* 2H-carborundum (space group P6$_3$mc), Mg$_{i}$ center: the study of a defect in DD-RSH-CAM (with r2SCAN's lattice and size correction) E$_C$ − E$_D$ (DD-RSH-CAM) 0.31 eV, deepest defect level from the nearest band edge (DD-RSH-CAM) 0.31 eV
* 2H-gallium monosulfide, Zn$_{i}$ center: the study of a defect in DD-RSH-CAM (with r2SCAN+rVV10's lattice and size correction) E$_C$ − E$_D$ (DD-RSH-CAM) 0.67 eV, E$_A$ − E$_{VBM}$ of the defect (DD-RSH-CAM) 2.31 eV, deepest defect level from the nearest band edge (DD-RSH-CAM) 1.23 eV
* silver tetrathioarsenate (space group Pmn2$_1$), Cd$_{i}$ center: the study of a defect in DD-RSH-CAM (with r2SCAN's lattice and size correction) E$_C$ − E$_D$ (DD-RSH-CAM) 1.01 eV, deepest defect level from the nearest band edge (DD-RSH-CAM) 1.01 eV
* Cd$_4$Te$_6$O$_{13}$Cl$_6$ (space group P-1), N$_{i}$ center: the study of a defect in DD-RSH-CAM (with r2SCAN+rVV10's lattice and size correction) E$_C$ − E$_D$ (DD-RSH-CAM) 3.58 eV, E$_A$ − E$_{VBM}$ of the defect (DD-RSH-CAM) 2.96 eV, deepest defect level from the nearest band edge (DD-RSH-CAM) 2.87 eV
* MgSiAsP (space group I212121), interstitial C: the study of a defect in DD-RSH-CAM (with r2SCAN's lattice and size correction) E$_C$ − E$_D$ (DD-RSH-CAM) 1.03 eV, E$_A$ − E$_{VBM}$ of the defect (DD-RSH-CAM) 1.93 eV, deepest defect level from the nearest band edge (DD-RSH-CAM) 1.00 eV
* magnesium orthovanadate (space group Cmce), Ag$_{Mg}$ center: the study of a defect in DD-RSH-CAM (in r2SCAN's lattice) E$_C$ − E$_D$ (DD-RSH-CAM) 5.44 eV, E$_A$ − E$_{VBM}$ of the defect (DD-RSH-CAM) 3.19 eV, deepest defect level from the nearest band edge (DD-RSH-CAM) 3.19 eV
* Li$_4$C$_3$ (space group C2/m), C$_{i}$ center: the study of a defect in DD-RSH-CAM (with r2SCAN's lattice and size correction) E$_C$ − E$_D$ (DD-RSH-CAM) 1.23 eV, E$_A$ − E$_{VBM}$ of the defect (DD-RSH-CAM) 1.69 eV, deepest defect level from the nearest band edge (DD-RSH-CAM) 0.90 eV
* ScY$_3$O$_6$ (space group Ia-3), vanadium atom occupying an Y lattice site: the study of a defect in DD-RSH-CAM (with r2SCAN's lattice and size correction) E$_C$ − E$_D$ (DD-RSH-CAM) 3.90 eV, E$_A$ − E$_{VBM}$ of the defect (DD-RSH-CAM) 5.26 eV, deepest defect level from the nearest band edge (DD-RSH-CAM) 2.87 eV
* cubic gallium(III) arsenide, In$_{i}$ center: a hydrogen-like model (on r2SCAN's band mass) (remark: a hydrogen-like estimate) E$_C$ − E$_D$ (DD-RSH-CAM) 0.01 eV
* HgAg$_2$GeTeS$_3$ (space group Cm), Hg$_{Ag}$ center: a hydrogen-like model (on r2SCAN+rVV10's band mass) (remark: a hydrogen-like estimate) E$_C$ − E$_D$ (DD-RSH-CAM) 0.01 eV, deepest defect level from the nearest band edge (DD-RSH-CAM) 0.01 eV
* 4H-zinc(II) sulfide, Cu$_{i}$ center: the study of a defect in DD-RSH-CAM (with r2SCAN's lattice and size correction) E$_C$ − E$_D$ (DD-RSH-CAM) 0.05 eV, deepest defect level from the nearest band edge (DD-RSH-CAM) 0.05 eV
* 2H-tin(IV) sulfide (space group P-3m1), N$_{i}$ center: the study of a defect in DD-RSH-CAM (with r2SCAN+rVV10's lattice and size correction) E$_C$ − E$_D$ (DD-RSH-CAM) 1.43 eV, E$_A$ − E$_{VBM}$ of the defect (DD-RSH-CAM) 1.78 eV, deepest defect level from the nearest band edge (DD-RSH-CAM) 1.35 eV
* GaIn$_2$BiS$_6$ (space group P2$_1$/m), Mg$_{i}$ center: the study of a defect in DD-RSH-CAM (with r2SCAN+rVV10's lattice and size correction) E$_C$ − E$_D$ (DD-RSH-CAM) 0.65 eV, deepest defect level from the nearest band edge (DD-RSH-CAM) 0.65 eV
* ZnMg$_5$O$_6$ (space group C2/m), O$_{i}$ center: the study of a defect in DD-RSH-CAM (on r2SCAN's structures) E$_C$ − E$_D$ (DD-RSH-CAM) 6.48 eV, E$_A$ − E$_{VBM}$ of the defect (DD-RSH-CAM) 5.68 eV, deepest defect level from the nearest band edge (DD-RSH-CAM) 1.76 eV
* Ge$_8$Te$_7$Se (space group R3m), V$_{Se}$ center: the study of a defect in DD-RSH-CAM (with r2SCAN+rVV10's lattice and size correction) E$_C$ − E$_D$ (DD-RSH-CAM) 0.25 eV, deepest defect level from the nearest band edge (DD-RSH-CAM) 0.24 eV
* Sn$_2$Ca$_6$O (space group Fm-3m), V$_{Sn}$ center: a hydrogen-like model (on r2SCAN's band mass) (remark: a hydrogen-like estimate) E$_C$ − E$_D$ (DD-RSH-CAM) 0.00 eV, deepest defect level from the nearest band edge (DD-RSH-CAM) 0.01 eV
* Y$_2$CaO$_4$ (space group Fd-3m), Ca$_{Y}$ center: the study of a defect in DD-RSH-CAM (with r2SCAN's lattice and size correction) E$_C$ − E$_D$ (DD-RSH-CAM) 5.61 eV, E$_A$ − E$_{VBM}$ of the defect (DD-RSH-CAM) 2.11 eV, deepest defect level from the nearest band edge (DD-RSH-CAM) 2.11 eV
* In$_3$AsP$_2$ (space group Cc), In$_{P}$ center: the study of a defect in DD-RSH-CAM (with r2SCAN+rVV10's lattice and size correction) E$_C$ − E$_D$ (DD-RSH-CAM) 0.55 eV, E$_A$ − E$_{VBM}$ of the defect (DD-RSH-CAM) 1.06 eV, deepest defect level from the nearest band edge (DD-RSH-CAM) 0.55 eV
* SnGe$_7$Te$_8$ (space group R3m), Sn$_{i}$ center: the study of a defect in DD-RSH-CAM (with r2SCAN+rVV10's lattice and size correction) E$_C$ − E$_D$ (DD-RSH-CAM) 0.39 eV, E$_A$ − E$_{VBM}$ of the defect (DD-RSH-CAM) 0.18 eV, deepest defect level from the nearest band edge (DD-RSH-CAM) 0.18 eV
* tritin tetraoxide (space group P2$_1$/c), Ag$_{i}$ center: the study of a defect in DD-RSH-CAM (with r2SCAN+rVV10's lattice and size correction) E$_C$ − E$_D$ (DD-RSH-CAM) 0.40 eV, E$_A$ − E$_{VBM}$ of the defect (DD-RSH-CAM) 2.51 eV, deepest defect level from the nearest band edge (DD-RSH-CAM) 0.40 eV
* As$_{16}$S$_{17}$ (space group P1), Li$_{i}$ center: the study of a defect in DD-RSH-CAM (on r2SCAN+rVV10's structures) E$_C$ − E$_D$ (DD-RSH-CAM) 0.81 eV, E$_A$ − E$_{VBM}$ of the defect (DD-RSH-CAM) 2.22 eV, deepest defect level from the nearest band edge (DD-RSH-CAM) 0.81 eV
* GeSi$_3$ (space group P-4m2), Sn$_{i}$ center: the study of a defect in DD-RSH-CAM (with r2SCAN's lattice and size correction) E$_C$ − E$_D$ (DD-RSH-CAM) 0.10 eV, deepest defect level from the nearest band edge (DD-RSH-CAM) 0.21 eV
* wurtzite gallium(III) nitride, Pd$_{Ga}$ center: the study of a defect in DD-RSH-CAM (with r2SCAN's lattice and size correction) E$_C$ − E$_D$ (DD-RSH-CAM) 2.84 eV, E$_A$ − E$_{VBM}$ of the defect (DD-RSH-CAM) 2.52 eV, deepest defect level from the nearest band edge (DD-RSH-CAM) 1.12 eV
* chalcopyrite AgAlSe2 (space group I-42d), Zn on Al's site: the study of a defect in DD-RSH-CAM (in r2SCAN's lattice) E$_C$ − E$_D$ (DD-RSH-CAM) 2.44 eV, E$_A$ − E$_{VBM}$ of the defect (DD-RSH-CAM) 0.57 eV, deepest defect level from the nearest band edge (DD-RSH-CAM) 0.57 eV